Calculated properties

compound  space group  system  theory  remark  theoretical minimum direct band gap [eV]
LiTaRuSi  F-43m, #216  -  Hartree-Fock  -  7.315
Ag₂Ga₂TeSe₃  C2, #5  -  LDA  -  0.206
beta-TeO₃  -  at 2 GPa  PBEsol  -  1.441
TiPt₂Se₅Te  Cm, #8  -  LDA  doubtful: the gap is so narrow that the bands may be crossed or inverted  0.174